DFT results

PBEsol ΔSCF on r2SCAN+rVV10 geometries gives a surface O atom (bonded to Si, and to Si of the adsorbate; level with the adsorbate-free surface's top heavy atom) beside the adsorbed product of the step O-H* + Si2Cl6 → O-Si(SiCl3)Cl2* + HCl (SiCl3 = trichlorosilyl) on Si0.5Ge0.5(100) with Si–OH and Ge–H on every dimer, alternating sides along the dimer row (coverage 0.82 per nm²) (remark: its lab check passed, but had no case like this; one random arrangement of the alloy; the product may have lower forms) an O 1s core-level binding energy (CLBE, from the surface's pre-adsorption vacuum level, aligned to one measured peak) of 536.44 eV.
HSE06 gives P on N's site next to interstitial H in wurtzite GaN in P63mc (net spin 1 μB at charge 0 and 0 μB at charge -1, in a metastable form at charge -1) (remark: one charge is never the lowest (negative U); such barriers missed their lab check, and real ones can be far lower) a classical electron capture barrier at charge 0 from the configuration coordinate diagram of 0.05 eV, a Marcus barrier height for electron trapping at the defect with charge 0 of 0.03 eV, a classical barrier to hole trapping by the defect in charge state -1, from configuration-coordinate curves of 1.36 eV and a non-radiative hole-capture barrier by Marcus theory, starting from charge state -1 of 0.30 eV.
r2SCAN+rVV10 predicts that the reaction CoCp(CO)2 → Co(C5H5)(CO)* + CO* (dissociative adsorption) on clean (111) surface of Au (1.16 nm² cell) has a zero-point vibrational contribution to the activation energy out of the adsorbed precursor state of -0.05 eV, a ZPE contribution to the saddle-point energy relative to the separated reactants of -0.07 eV, a ZPE shift of the initial-state adsorption energy (before reaction) of -0.01 eV and a ZPE correction to the reaction energy, separated reactants → product of -0.06 eV.
optB86b-vdW predicts that two α-In2Se3-type Al2Se3 layers, the upper one fourfold side down and the lower one fourfold side up, sliding from AcBbA BcCaB to AcBbA CaAbC stacking (sites lettered from the bottom, anions in capitals) (remark: not checked against measurements; sensitive to the choice of valence shells) has a shear domain wall energy (Frenkel-Kontorova model) of 0.708 eV/nm, a formation energy of a tensile domain wall within the FK model of 1.202 eV/nm and a tensile domain wall width (Frenkel-Kontorova model) of 7.98 nm.